Simulation summary

| crystal | space group | functional | G [GPa] | E [GPa] |
|---|---|---|---|---|
| Nb2W3Re3N12 | P-62m | PBEsol | 154 | 385 |